Hf3Ge2 (space group P4/mbm), Mn substituting for Hf (6-fold site), 1 in 18 | HSE06 | electronic DOS in a window of about ±0.4 eV centered on the Fermi energy 0.459 states/eV per atom | spin polarization near E_F -0.85 % | total spin magnetic moment of the cell 2.713 μB | maximum atom-resolved spin moment 4.189 μB
TiRh2Si (space group I4/mmm) | HLE17 | electronic DOS in a window of about ±0.4 eV centered on the Fermi energy 0.577 states/eV per atom
trigonal Ga6Nb12BC5 (space group P-31m) | PBEsol | electronic DOS in a window of about ±0.4 eV centered on the Fermi energy 0.389 states/eV per atom
rhombohedral ZrLaN2 (space group R-3m), lead at the zirconium position, 1 out of 7 | r2SCAN | electronic DOS in a window of about ±0.4 eV centered on the Fermi energy 0.261 states/eV per atom
orthorhombic MoNbTa2Se8 (space group Imm2) | LDA | electronic DOS in a window of about ±0.4 eV centered on the Fermi energy 0.621 states/eV per atom
BaNiSnGe2 (space group I4mm), Ag substituting for Ni, 1 in 5 | PBEsol | electronic DOS in a window of about ±0.4 eV centered on the Fermi energy 0.359 states/eV per atom
cubic Pd3V (space group Pm-3m), aluminum at the palladium position, 1 out of 24 | r2SCAN | electronic DOS in a window of about ±0.4 eV centered on the Fermi energy 0.729 states/eV per atom | spin polarization near E_F 64.20 % | total spin magnetic moment of the cell 14.05 μB | maximum atom-resolved spin moment 1.919 μB
fcc Pd, rhenium on a lattice site, with 3.7% rhenium | HSE06 | electronic DOS in a window of about ±0.4 eV centered on the Fermi energy 1.080 states/eV per atom
Lu5Rh3 (space group P63/mcm), neutral Lu vacancy (3-fold site), 32-atom cell | HSEsol | electronic DOS in a window of about ±0.4 eV centered on the Fermi energy 0.494 states/eV per atom
monoclinic V5S8 (space group C2/m), phosphorus at the vanadium position (site 1 of 3), with 20% phosphorus | MS2 | electronic DOS in a window of about ±0.4 eV centered on the Fermi energy 0.257 states/eV per atom | spin polarization near E_F 64.93 % | total spin magnetic moment of the cell 7.008 μB | maximum atom-resolved spin moment 1.641 μB
rhombohedral CoRuMoSi3 (space group R3m), vanadium at the molybdenum position (4-fold site), 1 out of 6 | HSE06 (remark: doubtful: the cell isn't fully relaxed) | electronic DOS in a window of about ±0.4 eV centered on the Fermi energy 0.243 states/eV per atom
rhombohedral Y5La3S8 (space group R-3m), neutral sulfur monovacancy (next to 3 La and 3 Y), 32-site supercell | r²SCAN+rVV10 | electronic DOS in a window of about ±0.4 eV centered on the Fermi energy 0.479 states/eV per atom
Sr4CuPd3 (space group Pm) | PBEsol | electronic DOS in a window of about ±0.4 eV centered on the Fermi energy 0.613 states/eV per atom | E_mix (ref. SrCu and SrPd, both R-3m) -39.22 meV/atom
hexagonal CoTi3Hf3Sb2 (space group P-62m) | r²SCAN+rVV10 | electronic DOS in a window of about ±0.4 eV centered on the Fermi energy 0.763 states/eV per atom
tetragonal Ir2NbTiCa (space group I-4m2), neutral calcium monovacancy, 25-site supercell | PBEsol | electronic DOS in a window of about ±0.4 eV centered on the Fermi energy 0.690 states/eV per atom
tetragonal Ni4Co2FeMn (space group P-4m2), molybdenum at the manganese position, 1 out of 4 | PBEsol | electronic DOS in a window of about ±0.4 eV centered on the Fermi energy 1.001 states/eV per atom | spin polarization near E_F -10.26 % | total spin magnetic moment of the cell 37.61 μB | maximum atom-resolved spin moment 2.999 μB
tetragonal CuNb2Ti (space group P4mm), neutral titanium on the niobium site (next to 2 Cu, 8 Nb and 4 Ti), 32-site supercell | HSE06 | electronic DOS in a window of about ±0.4 eV centered on the Fermi energy 0.781 states/eV per atom
monoclinic MoHf2SnS8 (space group C2/m), neutral lithium interstitial defect, 24-site supercell | HSE06 (remark: doubtful: a missing or small moment may come from starting with too little spin, or none) | electronic DOS in a window of about ±0.4 eV centered on the Fermi energy 0.234 states/eV per atom
tetragonal In7Pd2Ca (space group I4/mmm) | HSE06 | electronic DOS in a window of about ±0.4 eV centered on the Fermi energy 0.310 states/eV per atom
monoclinic In5ZnTe8 (space group C2), neutral tellurium monovacancy (site 4 of 4), 28-site supercell | r²SCAN+D4 | electronic DOS in a window of about ±0.4 eV centered on the Fermi energy 0.068 states/eV per atom
tetragonal AlAg6Mg (space group P4/mmm), neutral silver monovacancy (site 1 of 2), 32-site supercell | r2SCAN | electronic DOS in a window of about ±0.4 eV centered on the Fermi energy 0.287 states/eV per atom
rhombohedral Sn4Pt2Mn (space group R-3m), gold at the platinum position, 1 out of 8 | r²SCAN+rVV10 | electronic DOS in a window of about ±0.4 eV centered on the Fermi energy 0.333 states/eV per atom | spin polarization near E_F 2.51 % | total spin magnetic moment of the cell 15.53 μB | maximum atom-resolved spin moment 4.028 μB
orthorhombic WNbTa2Se8 (space group Pmm2), phosphorus at the selenium position (next to 1 Ta and 2 W), 1 out of 16 | HSEsol | electronic DOS in a window of about ±0.4 eV centered on the Fermi energy 0.392 states/eV per atom
6R-TaSe2, ruthenium at the tantalum position (site 1 of 2), 1 out of 8 | BEEF-vdW (remark: doubtful: the cells may differ in a second way, such as a distortion that only some of them made, so their differences needn't come from the stated change) | electronic DOS in a window of about ±0.4 eV centered on the Fermi energy 0.440 states/eV per atom